Calculated properties

At the binary-encounter-Bethe (BEB) theory on G0W0 levels//ωB97X-D3(BJ) level, gaseous GaMe(tBu) (name: (tert-butyl)(methyl)gallium) (remark: not checked against measurements) shows an electron-impact ionization rate coefficient (Maxwellian electrons, kT = 2 eV) of 9.4e-16 m³/s, an electron-impact ionization rate coefficient (Maxwellian electrons, kT = 3 eV) of 5.5e-15 m³/s, an electron-impact ionization rate coefficient (Maxwellian electrons, kT = 5 eV) of 3e-14 m³/s and an electron-impact ionization rate coefficient (Maxwellian electrons, kT = 10 eV) of 1.4e-13 m³/s.
At the r2SCAN level, the Vac_O–Mg_Al complex in α-Al2O3 (No. 167) (μ_tot(q = 0) = 1 μB, μ_tot(q = -1) = 0 μB) (remark: such barriers missed their lab check, and real ones can be far lower) shows a classical capture barrier from the configuration-coordinate curves (electron capture at charge 0) of 0.54 eV, a Marcus capture barrier (electron capture at charge 0) of 0.44 eV and a Marcus capture barrier (hole capture at charge -1) of 0.88 eV.
At the r2SCAN+rVV10 level, the reaction Sn (adatom) + Si (top layer) → Sn (top layer) + Si (adatom) (an adatom's exchange into the top layer) on adsorbate-free Si(001)-(2×1) strained biaxially by +1.5% in the surface plane (cell cross-section 2.44 nm² parallel to the surface) (remark: not checked against measurements) shows a reaction energy of 0.16 eV.
According to harmonic transition-state theory on rev-vdW-DF2, Al(CH3)2Cl* → Al(CH3)Cl* + CH3* on the (111) face of Al3Sc, Al/Sc-terminated, with 3.0 Cp nm⁻² preadsorbed (2.03 nm² of surface per periodic cell) (remark: this method missed its lab check on clean surfaces' barriers; the surface itself rearranges; may include a further rebuilding of the surface; any barrier to entering the layer is left out; may be too fast, as any rise to the separated fragments isn't counted) has a log10 of the reaction probability per collision from the gas (300 °C, if the layer doesn't block it) of -6.6.
According to r2SCAN, the Pt_Si–Bi_Si complex in Si (lowest-energy structure taken separately for each charge) (remark: the spin is unsure) has a transition level above valence band (+1/0) of 0.33 eV, a pressure coefficient of the transition level's height above the valence band (+1/0) of -2 meV/GPa and a pressure coefficient of the transition level's depth below the conduction band (+1/0) of -16 meV/GPa.
At the PBEsol at r2SCAN's lattice level, the N_As–As_Ga complex in AsGa (charge 0, C3v symmetry, local vibrational mode: the 2nd highest of 2) (remark: may lie within the host's longitudinal optical band) shows a harmonic wavenumber (64-site cell, one k-point) of 292 cm-1.
According to r2SCAN-D4//ωB97X-D3(BJ), gaseous SbMe2(NiPr2) (name: (diisopropylamido)dimethylantimony) (remark: not checked against measurements) has a vertical ionization energy of 7.08 eV.
According to HSE06, the Ta_Zr–Ca_Zr complex in monoclinic O2Zr (No. 14) (charge 0, spin 1/2, about C1 symmetry, nucleus: Zr with 7 O at 2.04 to 2.27 Å, 2.13 Å from the atom with the most spin) (remark: this charge is never the stable one; the isotropic part lacks core polarization) has an axial ⁹¹Zr hyperfine coupling b (A∥ = a + 2b) of 0.59 MHz.
According to PBEsol ΔSCF on r2SCAN+rVV10 geometries, a Cl atom (in Cl4W; bonded to W, and to Hf of the surface; Cl-W 2.44 Å, Cl-surface Hf 2.73 Å; one of 2 alike) of the adsorbed product of the step O-H* + WCl5 → O-WCl4* + HCl on hydroxylated monoclinic HfO2(-111), with 2.3 terminal OH and 2.3 bridging OH per nm² (coverage 0.76 per nm²) (remark: not checked against measurements; the product may have lower forms) has a core-level Cl 2p3/2 binding-energy shift (relative to Cl bonded to H in gaseous HCl) of -3.43 eV.
At the DD-PBE0 on HSE06 geometries level, the Y_Hf–Mg_Hf complex in HfO4Zr (No. 7) (polar orthorhombic phase, Hf and Zr in alternate (001) planes, charge 0, spin 1/2, about C1 symmetry, nucleus: Zr with 7 O at 2.05 to 2.27 Å, 2.09 Å from the atom with the most spin) (remark: a lower, rearranged state exists; the isotropic part lacks core polarization) shows an axial ⁹¹Zr hyperfine coupling b (A∥ = a + 2b) of 0.45 MHz.
According to LAK on r2SCAN geometries, α-Ga2O3 (R-3c) with a 3.12% Ta fraction on the Ga sublattice (1.3×10²¹ cm⁻³) (periodic neutral doping, host r2SCAN lattice, site symmetry 1, without spin-orbit coupling) (remark: not checked against measurements; another form is close in energy, and other methods may prefer it) has a mean energy of the second-lowest majority-spin Ta d level in the conduction band (above the valence band edge) of 5.18 eV, a bottom of the second-lowest majority-spin Ta d level in the conduction band (above the valence band edge) of 5.17 eV, a top of the second-lowest majority-spin Ta d level in the conduction band (above the valence band edge) of 5.19 eV, a filling of the second-lowest majority-spin Ta d level in the conduction band of 0.0 % and a share on Ta of the second-lowest majority-spin Ta d level in the conduction band of 73 %.
At the r2SCAN on HSE06 geometries level, the S_P–S_P complex in GaP (charge +1, spin 1/2, about C2v symmetry, nucleus: P with 4 Ga at 2.36 Å, 5.97 Å from the atom with the most spin, mean of 4 alike) (remark: this charge is never the stable one) shows a net spin on the atom (in its Voronoi cell) of 0.009 electrons.
According to HISS + one-dimensional multiphonon theory with HSE06 coupling, the H_i–Cl_C complex in 4H-CSi (quasi-cubic (k) C site, total magnetic moment 1 μB for q = +1 and 0 μB for q = 0, metastable configuration for q = 0) (remark: depends on the cell's size; near or past the s-wave limit, so it only shows fast capture; such values missed their lab check badly, and real capture can be far faster) has a direct multiphonon capture cross-section at 300 K (electron capture at charge +1) of 2.3e-13 cm².
At the rev-vdW-DF2 level, an ordered monolayer of the sulfonic acid C18H38O3S (R-SO3H → RSO3* + H*, R = octadecyl, H* on a surface anion) on adsorbate-free GaN(10-10) (molecular coverage 3.04 nm⁻², 1 per periodic cell) shows a number of gauche bonds in the tails of 0 per cell, a mean number of bonds to the surface of 2 per molecule and a mean bond length from the molecule's O to the surface's Ga of 2.00 Å.
According to r2SCAN, an Al vacancy near the interface of pseudomorphic Al0.5Ga0.5N on GaN(0001) (3.5 Å into the Al0.5Ga0.5N from interface 2, the N face, (000-1), of GaN against Al0.5Ga0.5N, at a site bonded to 4 N) (remark: one site in one model; shallow levels aren't counted) has a stable charge with the Fermi level at the VBM of GaN of 0.00 e and a stable charge with the Fermi level at the CBM of GaN of -3 e.
At the LAK on r2SCAN geometries level, an O atom (bonded to 4 Zn; 3.87 Å from the defect) at an O vacancy (charge 0; the missing O was bonded to 1 In and 3 Zn; nearest metals In at 1.7 Å, Zn at 1.8 Å, Zn at 2.1 Å, Zn at 2.5 Å and In at 3.3 Å) in amorphous indium zinc oxide with an atomic In:Zn ratio of 1:3 (remark: such values missed their lab check; a learned potential made the glass; it may ionize in a larger cell) shows a quadrupole coupling C_Q of ¹⁷O of 3.54 MHz.
At the BEEF-vdW on rev-vdW-DF2 geometries level, an ordered monolayer of the phosphonic acid C10H6F17O3P (R-PO(OH)2 → RPO3H* + H*, R = 1H,1H,2H,2H-perfluorodecyl, H* on a surface anion) on bare rutile TiO2(110) (molecular coverage 2.61 nm⁻², 1 per periodic cell) (remark: this kind of calculation missed its lab check; sensitive to the slab's thickness; such changes were mostly too negative) shows a change in work function on coating (the step in the vacuum level, with no band bending) of 0.33 eV.
According to LC-ωPBE-D3(BJ)/SMD//B3LYP-D4 with no outer waters, the aqueous conversion of [Cd(C2O4)(OH)(H2O)2]⁻ (distorted trigonal bipyramidal, singlet, ligand bound by 2 carboxyl O) to [Cd(C2O4)(OH)(H2O)3]⁻ (trigonal bipyramidal, singlet, ligand bound by 1 carboxyl O) (balanced by liquid water; ligand, in any protonation state: oxalate) (remark: not checked against measurements) has a standard Gibbs energy change at 25 °C of 33.8 kJ/mol.
According to r2SCAN, an O atom (bonded to 1 In, 1 Ga and 1 Zn; 2.20 Å from the defect) at interstitial H (charge -1; as H on metal; nearest metals Zn at 1.6 Å, Zn at 1.7 Å, Ga at 2.5 Å, Zn at 2.5 Å and Ga at 3.0 Å) in amorphous In-Ga-Zn oxide (In:Ga:Zn = 2:1:3) (remark: such values missed their lab check; a learned potential made the glass; usually not the lowest form at this charge) has a quadrupole coupling C_Q of ¹⁷O of 6.02 MHz and a field-gradient asymmetry η of 0.11.
According to r2SCAN, interstitial H in non-crystalline In-Mg oxide of metal ratio In:Mg = 5:1 (charge state -1, H bonded to two In atoms (1.86 and 1.99 Å), closest O 2.35 Å away from H) (remark: a learned potential made the glass; this method's wavenumbers just missed their lab check) has a highest harmonic wavenumber of H of 1424 cm-1 and a Bader charge of H of -0.46 e.
According to DD-r2SCAN, the point defect Os_Ge in rutile GeO2 (lowest-energy structure taken separately for each charge) (remark: not checked against measurements) has a relaxation volume (charge +2, Fermi level at the valence band top) of 4.8 Å³, a relaxation volume (charge +2, Fermi level at the conduction band bottom) of 21.5 Å³, a slope of the formation energy with tensile biaxial strain in the (001) plane (charge +2, Fermi level at the valence band top) of -22 meV/% and a slope of the formation energy with tensile strain under uniaxial stress along [100] (charge +2, Fermi level at the valence band top) of -6 meV/%.
According to rev-vdW-DF2, the band of the O-H stretch of weakly hydrogen-bonded OH bonded to Si (one mode per cell) at the reacting site after the step O-H* + Si(nPr)(OMe)3 → O-Si(OMe)3* + C3H8 on (101) surface of α-cristobalite SiO2 with 4.9 Q³ silanols/nm² (cell covering 1.6 square nanometres) (remark: the product may have lower forms) has a mean length of the stretching bonds of 0.979 Å.
At the r2SCAN on r2SCAN+rVV10 geometries level, HfS2(P-3m1):Ta_Hf 11.1%, 1.7×10²¹ cm⁻³ (neutral dopants periodically arranged in the layered bulk, cell fixed to the undoped r2SCAN+rVV10 one, spin-orbit interaction omitted) (remark: the same calculation in HSE06 missed its lab check) shows an optical effective mass along c (undoped host with as many electrons in rigid bands) of 7.52 m_e and an optical effective mass perpendicular to c (undoped host with as many electrons in rigid bands) of 0.497 m_e.
According to ωB97M-V//r2SCAN+rVV10, SiH3(NMe2) adsorbed on AlN(10-10), with one OH on each top Al and one H on each top N (molecular adsorption, coverage 1.08 nm⁻²) (remark: not checked against measurements; the surface is metastable, as it has a lower form) has an adsorption energy (negative if bound) of -0.56 eV.
At the LC-ωPBE-D3(BJ)/SMD//B3LYP-D4 with no outer waters level, the aqueous conversion of [Ni(NH3)3(H2O)3]³⁺ (octahedral, doublet) to [Ni(NH3)3(H2O)3]³⁺ (octahedral, quartet) (remark: not checked against measurements) shows a standard Gibbs energy change at 25 °C of 109.1 kJ/mol.
At the r2SCAN level, one impact of a neutral 35 eV Ar atom on rearranged amorphous Si3N4 with NH2 and NH groups (normal incidence, impact line 1.12 Å from a N atom 4.2 Å below the top and 0.41 Å from a Si atom 5.2 Å below the top, slab at 0 K, at peak force on the projectile) (remark: not checked against measurements; one trajectory, not a mean; a learned potential made the glass) shows a potential energy (relative to the slab at rest and the projectile far away) of 14.50 eV.
According to r2SCAN+rVV10//rev-vdW-DF2, adsorbed Si(CH3)(CHCH2) splitting into adsorbed SiCHCH2 and CH3 on the η2-CuAl(001) slab (Al/Cu-terminated, axes b < c < a) (remark: the same calculation in rev-vdW-DF2 missed its lab check) has an activation barrier from the adsorbed reactant of 0.97 eV.
According to a mean-field microkinetic model on optB88-vdW//rev-vdW-DF2 (worse than guessing on published processes), thermal ALD of Rh on Rh(100) from Rh(CH2CHCH2)3, then O2 (doses: 10 Pa for 2 s then 100 Pa for 10 s, with 5 s purges) (remark: this model missed its lab check; the precursor already loosens a ligand as it lands; the model has no sink for the precursor's carbon, so any that stays limits growth; no sign that the precursor is stable; saturation is unsure, as dense layers rebuild the surface) has a highest temperature of the ALD window (scanned from 50 to 400 °C) of 400 °C.
At the optB86b-vdW on r2SCAN geometries level, the point defect Ir_C in CW2 (No. 162) (lowest-energy inequivalent site) (remark: not checked against measurements) shows a solution energy (against bulk Ir and diamond) of 4.51 eV.
According to r2SCAN+rVV10, the band of the Al-O stretch of OH bonded to Al (mixed with the skeletal bend at Ga bonded to five O; the lower in wavenumber of 2 such; one mode per cell) at the reacting site after the step O-AlMe(OiPr)* + H2O → O-Al(OH)(OiPr)* + CH4 (earlier: AlMe2(OiPr) monomer binds at O-H and loses Me as CH4) on InGaZnO4 (amorphous, surface OH: 6.9 nm⁻²) (cell covering 1.2 square nanometres) (remark: such values missed their lab check in r2SCAN+rVV10; one small patch, and a learned potential made the glass; the product may have lower forms) has a harmonic wavenumber of 792 cm-1 and a harmonic wavenumber with D in place of H of 784 cm-1.
According to r2SCAN, substitutional Mn on the Al sublattice at an anti-phase boundary on (110) in AlIr (No. 221) (displacement vector 1/2[1-11], after lateral displacement from the ideal structure) has a Bader charge of Mn (on the site nearest the fault plane) of 0.90 e, a distance from Mn to its nearest atom (on the site nearest the fault plane) of 2.57 Å, a Bader charge of Mn (far from the fault) of 0.96 e, a distance from Mn to its nearest atom (far from the fault) of 2.626 Å and a relaxation volume (far from the fault) of 1.1 Å³.
According to r2SCAN+rVV10, an individual Ni adatom on Ir(111) at +1.5% (tensile) in-plane biaxial strain (remark: this method missed its lab check on metal adatoms; the program warned about an electronic state; functionals disagree on its spin) has an adsorption energy from the free atom (negative if bound) of -4.152 eV.